[r2SCAN+SOC] CaIr2In7 [I4/mmm] (remark: doubtful: it includes the strain energy of another functional's geometry): formation energy = -0.35 eV per atom
[PET-OMat-S (machine-learned potential)] Sr4AlIn3 [Pm]: formation energy = -0.26 eV per atom
[LDA] aluminum indium gallium phosphide (AlInGa3P5) [Cm, #8] (remark: doubtful: it includes the strain energy of another functional's geometry): formation energy = -0.39 eV per atom
[PBEsol] Ca2Fe3RuSi2P2 [C2, #5]: formation energy = -0.77 eV per atom
[PBEsol] intermetallic Y3Pd2Sn3 [P-62m, #189]: formation energy = -0.89 eV per atom
[LDA] cubic Sc2O3 (remark: doubtful: it includes the strain energy of another functional's geometry): formation energy = -3.95 eV per atom; vs experimental value: formation enthalpy = -1908.7 kJ/mol (298 K)
[LDA] tungsten nitride (WN2) [P6_422, #181] (remark: doubtful: it includes the strain energy of another functional's geometry): formation energy = -0.59 eV per atom
[SCAN+rVV10] strontium magnesium palladium germanide (SrMgPdGe2) [I-4m2, #119] (remark: doubtful: it includes the strain energy of another functional's geometry): formation energy = -0.68 eV per atom
[HSE06] intermetallic ZrNi5Al4 [P4/mmm, #123] (remark: doubtful: it includes the strain energy of another functional's geometry): formation energy = -0.63 eV per atom
[HSE06] Cs2LiAlCl6 [P-3m1]: formation energy = -1.98 eV per atom
[r²SCAN] Lu4Te3S3O [C2, #5]: formation energy = -2.03 eV per atom
[HSE06] intermetallic Ta2RuPt [C2/m, #12] (remark: doubtful: it includes the strain energy of another functional's geometry): formation energy = -0.58 eV per atom
[MACE-MPA-0 (machine-learned potential)] intermetallic YZr4Ru5 [P4/mmm, #123]: formation energy = -0.60 eV per atom
[MACE-MPA-0 (machine-learned potential)] intermetallic Zr2Sn [Pnma, #62]: formation energy = -0.45 eV per atom
[SevenNet-l3i5 (machine-learned potential)] copper chromium sulfide (CuCrS2) [R3m, #160]: formation energy = -0.54 eV per atom
[r²SCAN] intermetallic Sc2CuGa2 [P4/mbm, #127]: formation energy = -0.56 eV per atom
[r²SCAN] SbVO4 [Pbcn, #60]: formation energy = -2.05 eV per atom
[MACE-MPA-0 (machine-learned potential)] copper silver zinc oxide (Cu2Ag4ZnO8) [I4/mmm, #139]: formation energy = -0.50 eV per atom
[r²SCAN] Ga6As4PSb [P1, #1]: formation energy = -0.26 eV per atom
[PBEsol] scandium manganese lead silicide (Sc2Mn2PbSi) [Imma, #74]: formation energy = -0.30 eV per atom
[r2SCAN+SOC] Ba2Pt5Au5 [Pmmm]: formation energy = -0.55 eV per atom
[r2SCAN+SOC] platinum palladium boride (Pt2PdB) [Cmcm, #63] (remark: doubtful: it includes the strain energy of another functional's geometry): formation energy = -0.22 eV per atom
[PBEsol] Ra2CaWO6 [Fm-3m]: formation energy = -2.87 eV per atom
[PBEsol] intermetallic Sc6Au5Ga [Cmmm, #65]: formation energy = -0.80 eV per atom
[r2SCAN+D3(BJ)-ATM] intermetallic Ag5Cu3 [C2/m, #12] (remark: doubtful: it includes the strain energy of another functional's geometry): formation energy = 0.09 eV per atom
[MS0] intermetallic Rh3CoRu3Ti [Pmm2, #25] (remark: doubtful: it includes the strain energy of another functional's geometry): formation energy = -0.12 eV per atom
[BEEF-vdW] RhPoBr [C2/m, #12], nanosheet, 1 layer: formation energy = -0.36 eV per atom
[SCAN] MgCd3Te2Se2 [Cmm2, #35]: formation energy = -0.73 eV per atom
[r²SCAN] intermetallic Pd5Au4Bi [P4/mmm, #123]: formation energy = -0.12 eV per atom
[SOGGA] niobium telluride (Nb5Te4) [I4/m, #87] (remark: doubtful: it includes the strain energy of another functional's geometry): formation energy = -0.43 eV per atom
[r²SCAN] sodium lanthanum yttrium sulfide (Na2LaYS4) [P2/m, #10]: formation energy = -2.15 eV per atom
[BEEF-vdW] La4Cu4AsP3 [Imm2, #44] (remark: doubtful: it includes the strain energy of another functional's geometry): formation energy = -0.97 eV per atom